According to HSE, Ti17Sn (P6/mmm) (close pair) has a DOS near E$_F$ (about ±0.4 eV) of 0.638 states/eV per atom. According to LDA, a neutral Cu-on-Al antisite (site 1 of 5) in TiCuAl5 (R3m) (28-atom cell) has a DOS near E$_F$ (about ±0.4 eV) of 0.555 states/eV per atom. According to HSE, a hafnium atom occupying a scandium lattice site (HfSc) in ScCu$_2$Al$_3$ (No. 191) (16.7% Hf substitution) has a DOS near E$_F$ (about ±0.4 eV) of 0.256 states/eV per atom. At the r²SCAN level, a neutral niobium vacancy (VNb) (site 1 of 2) in a sheet of SnTiNb$_2$S$_8$ (36-atom supercell) shows a DOS near E$_F$ (about ±0.4 eV) of 0.223 states/eV per atom.